With HSE06 hybrid DFT, we obtain for Y2Pt6B (Fm-3m) a theoretical band gap of 0.00 eV.